{"formula": "zinc-blende SiGe", "sg": "F-43m", "case": "interstitial Fe, an ordered alloy, charge 0, spin 1, about Td symmetry, nucleus: Ge with 4 Si at 2.39 to 2.42 Å and 1 Fe at 2.80 Å, 2.8 Å from the atom with the most spin, mean of 6 alike", "xc": "PBEsol on HSE06 geometries", "net spin within the atom's Voronoi cell [electrons]": -0.012}
{"formula": "a-InGaZnO4 model prepared by cooling at 270 K/ps", "case": "H atom (neighbours In at 1.78 Å (which has 4 O), Zn at 1.80 Å (4 O); nearest O at 2.55 and 2.70 Å) at an O vacancy holding one H (charge +1; as H on metal; the missing O was bonded to 2 In, 1 Ga and 1 Zn; nearest metals In at 2.0 Å, Zn at 2.2 Å, In at 2.8 Å, Ga at 3.3 Å and Ga at 3.5 Å)", "xc": "HSE06 on r2SCAN geometries", "remark": "such values missed their lab check, which had only other elements; a learned potential made the glass; includes a lasting rearrangement of the glass", "²H quadrupole coupling constant C_Q [MHz]": 0.075, "asymmetry ηQ of the quadrupole coupling tensor": 0.11}
{"formula": "otherwise H-covered Si0.25Ge0.75(001)-2×1", "case": "band of the umbrella of SiH3 bonded to Si (2 modes per cell) at the reacting site after the step Si2H6(g) → SiH3* + SiH3* (at the two atoms of one dimer (bare Si and bare Si)), 2.5 nm² cell", "xc": "r2SCAN+rVV10", "remark": "the product may have lower forms", "harmonic band position averaged over modes with intensities as weights [cm^-1]": 856, "harmonic band position after H → D exchange [cm^-1]": 638}
{"formula": "Si(111), with one H on each top Si atom, after replacing 7.8 H per nm² by Cl", "case": "reaction H(surface) + 1/2 Cl2(g) → Cl(surface) + 1/2 H2(g), 1.15 nm² cell", "xc": "rev-vdW-DF2//r2SCAN+rVV10", "remark": "r2SCAN+rVV10 missed its lab check on metals", "avg. reaction energy, zero to current coverage [eV]": -1.67}
{"formula": "clean W(110)", "case": "ordered monolayer of the sulfonic acid C4H10O3S (R-SO3H → RSO3* + ½ H2, R = butyl), 1-molecule cell, 4.72 molecules/nm²", "xc": "optB88-vdW on rev-vdW-DF2 geometries", "remark": "this kind of calculation missed its lab check; such changes were mostly too negative; noisy by about 0.05 eV", "WF shift vs. uncoated substrate [eV]": -3.42}
{"formula": "gas-phase dissociation StBu⁻ → (CH3)2CS⁻ + CH3", "case": "parent molecule: tert-butanethiyl radical", "xc": "ωB97M-V//ωB97X-D3(BJ)", "remark": "not checked against measurements", "dissociation energy at 0 K [eV]": 3.17}
{"formula": "OH/NH-covered β-Si3N4(0001), with 6.0 OH nm⁻² and 6.0 NH nm⁻²", "case": "tricarbonyl(2,3-dimethylbutadiene)ruthenium adsorbed, supercell area 1.50 nm², p_gas = 10 Pa", "xc": "transition-state theory on optB88-vdW//r2SCAN+rVV10", "remark": "not checked against measurements; the slab has a lower form", "log₁₀ of the equilibrium fractional surface coverage of the undissociated molecule at 250 °C, reactions excluded": -7.6}
{"formula": "gaseous SiF(OtBu)", "case": "name: (tert-butoxo)fluorosilicon", "xc": "ωB97M-V//ωB97X-D3(BJ)", "remark": "not checked against measurements", "adiabatic ionization energy (AIE) [eV]": 9.12}
{"formula": "single Ga atom inserted into an organosilicate glass network (SiCOH) with a 2:3 ratio of methyl groups to Si atoms", "case": "cell average, taking the minimum-energy configuration from each cell", "xc": "r2SCAN", "remark": "not checked against measurements; the glass is a bond-switching model", "transition level ε(+/0) measured from the VBM [eV]": 4.34}
{"formula": "wurtzite CoO(0001) with 5.7 bridging OH per nm² (a model of cobalt's native oxide)", "case": "inhibitor layer of butylphosphonic acid (bound by BuPO3H2 → PC4H10O3* + H*), 1.40 nm² cell", "xc": "HSE06-D3(BJ)//r2SCAN+rVV10", "remark": "r2SCAN+rVV10 missed its lab check on layers' densities and losses; some protons have moved", "reaction energy per added molecule from 0 to 0.7 per nm² [eV]": -3.38, "reaction energy per added molecule from 0.7 to 1.4 per nm² [eV]": -3.88, "reaction energy per added molecule from 1.4 to 2.1 per nm² [eV]": -3.55, "reaction energy per added molecule from 2.1 to 2.8 per nm² [eV]": -2.27, "reaction energy per added molecule from 2.8 to 3.6 per nm² [eV]": -1.14}
{"formula": "amorphous In-Ga oxide (In:Ga = 1:1)", "case": "O atom (neighbours Ga at 1.96 Å (which has 5 O), In at 2.10 Å (6 O), In at 2.27 Å (5 O), In at 2.37 Å (4 O); 2.84 Å from the defect) at an O vacancy (charge +1; the missing O was bonded to 2 In and 1 Ga; nearest metals In at 2.0 Å, Ga at 3.1 Å, In at 3.1 Å, Ga at 3.2 Å and Ga at 3.2 Å)", "xc": "LAK on r2SCAN geometries", "remark": "a learned potential made the glass; this form is never the stable one in HSE06", "s-like net spin within the atom's PAW radius [electrons]": 0.008, "p-projected spin density integrated over the atomic PAW sphere [electrons]": 0.051}
{"formula": "tetragonal (P42/nmc) Hf0.5Zr0.5O2 with Ga on 6.25% of the cation sites and compensating vacancies on 1.56% of the O sites", "case": "clamped to the polar phase's (001) plane at -2% biaxial strain, in its own lowest orientation, one quasi-random Hf15Zr15Ga2O63 cell", "xc": "PBEsol", "remark": "the same calculation in r2SCAN+rVV10 missed its lab check; the tetragonal cell is distorted, and is tetragonal only on average", "one third of the trace of the static dielectric tensor at fixed strain": 34.3, "out-of-plane static dielectric constant at fixed strain, with the fourfold axis along the film normal": 20.2, "minimum principal static dielectric constant (clamped, constant strain)": 20.1, "intermediate principal static κ at fixed strain": 35.8, "largest principal static dielectric constant at fixed strain": 47.1}
{"formula": "amorphous WO3 with 4.1 OH per nm² (a model of tungsten's native oxide)", "case": "reaction O-H* + MoO2Cl2 → O-MoO2Cl* + HCl at a full inhibitor layer of butanethiol (bound by BuSH + OH* → C4H9S* + H2O; 4.1 per nm²), less one molecule per cell,, 1.46 nm² cell, gas at 10 Pa", "xc": "transition-state theory on r2SCAN+rVV10", "remark": "not checked against measurements; one patch of a glass that a learned potential made; with estimated vibrations", "lg(r_net / s⁻¹) per site, competing pathways excluded, T = 250 °C": -3.8, "lg(r_net / s⁻¹) per site, competing pathways excluded, T = 400 °C": -3.2, "lg(r_net / s⁻¹) per site, competing pathways excluded, T = 550 °C": -2.7}
{"formula": "gas-phase dissociation ClNO2⁻ (much stretched) → NO2 + Cl⁻", "xc": "ωB97M-V//ωB97X-D3(BJ)", "remark": "not checked against measurements", "dissociation energy at 0 K [eV]": 0.43}
{"formula": "low quartz (SiO2)", "case": "complex formed by a Ge atom occupying a Si lattice site and an As atom occupying a Si lattice site, charge +1, atom: As with 4 O at 1.68 Å, part of the defect", "xc": "r2SCAN", "ground-state Bader charge of As [e]": 2.83}
{"formula": "amorphous ternary oxide containing indium and zinc in a mole ratio of 1 to 2", "case": "O atom (neighbours Zn at 2.07 Å (which has 4 O), In at 2.09 Å (4 O), In at 2.13 Å (5 O), In at 2.64 Å (5 O); 2.39 Å from the defect) at an O vacancy (charge +1; the missing O was bonded to 2 In and 1 Zn; nearest metals Zn at 1.7 Å, In at 1.8 Å, In at 2.3 Å, In at 3.3 Å and Zn at 3.6 Å)", "xc": "LAK on r2SCAN geometries", "remark": "not checked against measurements; a learned potential made the glass; this form is never the stable one in HSE06", "Fermi contact coupling A_iso of ¹⁷O [MHz]": -42.3, "principal ¹⁷O HFCC (smallest in magnitude) [MHz]": -32.9, "¹⁷O HFC tensor principal value of intermediate magnitude [MHz]": -33.4, "¹⁷O hyperfine principal value (largest in magnitude) [MHz]": -60.5}
{"formula": "the intermediate in the aqueous cleavage of the Si-Cl bond of SiH3-Cl by HF2⁻", "case": "3 further explicit waters, etchant at 1 mol/L, associative path; at this point: adduct", "xc": "B3LYP-D4/C-PCM", "Si–Cl_LG distance (LG: leaving group) [Å]": 2.709, "Si–F distance to the incoming group [Å]": 1.700, "new bond–leaving group bond angle [deg]": 178}
{"formula": "Si2=N• dangling bond near the Si3N4/polar GaN interfaces", "case": "3.3 Å into the amorphous Si3N4 from interface 2, the N face, (000-1), of GaN against Si3N4, total charge 0, reaction: N• + H2 → N-H + H", "xc": "r2SCAN+rVV10 + transition-state theory with a kT/h prefactor", "remark": "one path at one site in one model; the released atom ends up bonded, not free; more than one step, with one saddle converged; not checked against measurements", "log10 of the ZPE-corrected forward rate constant in s⁻¹ at 125 °C": 9.7, "log10 of the ZPE-corrected forward rate constant in s⁻¹ at 400 °C": 11.3}
{"formula": "CH3C(CH2)NCCHN/CoAl(110) with mixed Al/Co termination", "xc": "RPBE//rev-vdW-DF2", "remark": "the same calculation in rev-vdW-DF2 missed its lab check", "formation energy referenced to gas-phase CH4, NH3 and H2 [eV]": 7.82}
{"formula": "S substituting for Al at the coincidence interface of Al-terminated θ-CuAl2(001) with TiN(001)", "case": "most stable site, one solute atom per 0.72 nm², matched at 1:4 surface cells, rotated by 0°, TiN strained by 0.3% and 0.3%", "xc": "r2SCAN", "remark": "an idealized interface, with no sites tried inside the TiN", "minimum S-Al distance from the solute [Å]": 2.30, "minimum S-Cu distance from the solute [Å]": 2.60, "minimum S-Ti distance from the solute [Å]": 2.76, "minimum S-N distance from the solute [Å]": 2.94, "Bader charge on the S solute atom [e]": -1.47, "Voronoi polyhedral volume of the S solute atom [Å^3]": 17.4}
{"formula": "H-precovered GaN(0001), reaction site excepted", "case": "reaction NH3(g) + CH3* → NH2* + CH4(g) (exchange with a surface group; the molecule's H atom bonds to the surface group's C atom, and the rest of the molecule stays on the surface) at a surface In atom next to Ga, 0.75 ML H coverage, H on an adjacent Ga, 1.05 nm² surface cell", "xc": "r2SCAN+rVV10", "q_Bader of the reacting In atom at the TS [e]": 1.60, "q_Bader of the reacting C atom at the TS [e]": -0.41, "q_Bader of the reacting N atom at the TS [e]": -1.26, "q_Bader of the reacting H atom at the TS [e]": 0.33}
{"formula": "dissociation step Al(CH3CH(CH2)CH3)F_ads → Al(CH3CH(CH2)CH3)_ads + F_ads at the Al/Ni-terminated (110) face of NiAl", "xc": "RPBE//rev-vdW-DF2", "remark": "the top lies below the separated reactants or products", "activation barrier relative to the adsorbed reactant [eV]": 0.61}
{"formula": "Al on Hf's site in a stack of monoclinic HfO2(010) between TiN(001) electrodes", "case": "site in the monoclinic-phase HfO2 film with 7 O bonds, 10.7 Å from the electrode's outermost plane at interface 1, 9.4×10¹³ cm⁻²", "xc": "LAK", "remark": "one site in one model", "equilibrium defect charge state at the electrode's Fermi level [e]": -1, "number of electrons transferred from the defect to the electrode (Bader)": -0.47, "Q_Bader(Al) [e]": 2.60}
{"formula": "CH3NC_ads on cobalt (0001)", "xc": "rev-vdW-DF2", "remark": "this method missed its lab check", "formation energy referenced to gas-phase CH4, NH3 and H2 [eV]": 2.37}